Simulation summary

YTlTe2 (space group P-3m1) by r2SCAN+rVV10 → net magnetic moment μ 0.00 μ_B/atom
Cu2CaTeBr2 (space group P-3m1) by HSEsol → heat of formation -1.20 eV atom⁻¹
Ga2CuPt5 (space group I4/mmm), ISPIN = 1 by r2SCAN meta-GGA → G 88 GPa, modulus of elasticity in tension 233 GPa
barium thiosilicate (space group P2_1/m) by DFT (PBE) → calculated Eg^dir 3.11 eV
Na3ScO2N6 (space group R-3m) by HSE06 hybrid DFT → calculated band gap 4.81 eV
Sc2H (space group Pmc2_1) by DFT (PBE) → net magnetic moment μ 0.00 μ_B/atom
barium hexafluorozirconate (space group Cmme) by HSE06 hybrid DFT → calculated Eg^dir 8.76 eV
Rb3Bi3O8 (space group P-3m1) by r2SCAN meta-GGA → heat of formation -1.21 eV atom⁻¹
CuNa3C4 (space group R-3m) by r2SCAN meta-GGA → mass per unit volume 2.08 g/cm^3, formation energy with respect to competing phases 260 meV atom⁻¹, cohesive energy 4.44 eV atom⁻¹
SbTeI (space group C2/m) by G0W0 from r2SCAN (with r2SCAN's spin-orbit coupling added) → calculated lowest direct energy gap at the G0W0 level including spin–orbit interaction 1.60 eV, calculated energy difference between the lowest direct and fundamental quasiparticle gaps (G₀W₀ including spin–orbit coupling) 0.32 eV
GdNa2I5 (space group C2/m) by r2SCAN+rVV10 → mass per unit volume 4.50 g/cm^3, formation energy with respect to competing phases 49 meV atom⁻¹, cohesive energy 3.21 eV atom⁻¹
NiMnNa2P2 (space group P4/nmm) by r2SCAN meta-GGA → heat of formation -0.61 eV atom⁻¹
TiLi6O5 (space group I4mm) by r2SCAN meta-GGA → volume 8.7 Å³ per atom
pyrargyrite (silver thioantimonite) (space group R3c) by r2SCAN+rVV10 → calculated band gap 0.81 eV [experimental value: optical gap 1.93 eV (pyrargite, single crystal, 300 K, absorption edge)]
LiMg2OsH5 (space group P4/nmm) by r2SCAN meta-GGA → heat of formation -0.31 eV atom⁻¹
bismuth dioxide (space group C2/c) by r2SCAN+D3 → heat of formation -1.15 eV atom⁻¹